Simulation summary

compound & space group & system & method & remark & net magnetization [μ_B/atom] \\
\hline
CoNi6Sb & P4/mmm & - & DFT-r2SCAN & - & 0.59 \\
K2NiF4-type K2CoF4 & I4/mmm & - & DFT (LDA) & - & 0.43 \\
tetragonal CoMn₄Ti₅ & P4/mmm, tetragonal & - & r2SCAN+rVV10 & doubtful & 0.29 \\
Sr2IrNiO6 & I4/m & (100) surface, 5.5 Å film & r2SCAN+rVV10 & - & 0.30 \\
Fe4Ge & I4/m & (110) surface, 4.4 Å film & HSE12s & - & 2.59 \\
trigonal Pd₂MnO₆ & P-31m, trigonal & - & HSE12 & - & 0.33 \\
RuCoCu2 & P4/mmm & (110) surface, 3.5 Å film & DFT-HSE06 & - & 0.91 \\
Fe7Co & P-6m2 & (11-20) surface, 6.1 Å film & DFT-r2SCAN & doubtful: this method may have relaxed the cell to another structure than the given one & 2.74 \\
monoclinic Ni₈Pt₂Fe & C2/m, monoclinic & (1 0 0) facet, film thickness 12.3 Å & DFT-PBEsol & - & 0.81 \\
monoclinic PtIrBaS₂O₄ & C2, monoclinic & - & DFT-PBEsol & - & 0.14 \\
tetragonal Pt₄CoFe₃ & P4/mmm, tetragonal & (1 1 0) facet, film thickness 7.6 Å & DFT-PBEsol & - & 1.55 \\
tetragonal Au₂Co₅FeN₂ & I4/mmm, tetragonal & - & DFT-PBEsol & - & 0.93 \\
K2AgNiBr6 & R-3 & (10-10) surface, 4.2 Å film & DFT-HSE06 & - & 0.30 \\
tetragonal Rh₂TbB₂C & I4/mmm, tetragonal & - & DFT-PBEsol & - & 1.01 \\
Y2FeGa6 & Fm-3m & (111) surface, 19.8 Å film & DFT-PBEsol & - & 0.20 \\
orthorhombic NiFe₃B₄ & Imm2, orthorhombic & - & DFT-r2SCAN & - & 0.51 \\
cubic TiNaCs₂F₆ & Fm-3m, cubic & (1 1 0) facet, film thickness 6.2 Å & DFT-HSE06 & - & 0.10 \\
FePdP & P4/nmm & (100) surface, 10.8 Å film & PBEsol+SOC & - & 0.32 \\
V7Fe6 & R-3m & (10-11) surface, 4.0 Å film & DFT-PBEsol & doubtful & 1.03 \\
VOF & P41212 & (001) surface, 4.6 Å film & DFT-r2SCAN & - & 0.67 \\
rhombohedral CoFe₆ & R-3m, rhombohedral & - & DFT-r2SCAN & - & 2.45 \\
trigonal CuMgNaF₆ & P312, trigonal & (11-20) facet, film thickness 10.3 Å & mBEEF & doubtful: the run may have ended in a false, metastable or unconverged electronic or spin state & 0.11 \\
monoclinic Al₄CuCo₃ & P2/m, monoclinic & (1 1 0) facet, film thickness 4.6 Å & DFT-PBEsol & - & 0.12 \\
tetragonal Al₅Cu₃NiCo & P4mm, tetragonal & - & DFT-PBEsol & - & 0.05 \\